Simulation summary

the aqueous species GeCl2(OH)⁻ (trigonal pyramidal, singlet) was studied in B3LYP-D4/C-PCM with no outer waters, where its r(O–H) for the most positive H equals 0.971 Å, its ZPE correction equals 37.3 kJ mol⁻¹ and its coordination number of the Ge center equals 3.

Within B3LYP-D4/C-PCM with no outer waters, aqueous [Zr(C3H4O3)(H2O)6]²⁺ (square antiprismatic, singlet, ligand bound by 1 alcohol O and 1 carboxyl O; ligand, in any protonation state: L-lactate) is found to have a r(O–H) for the most positive H of 0.972 Å, a ZPE correction of 583.7 kJ mol⁻¹ and a coordination number of the Zr center of 8.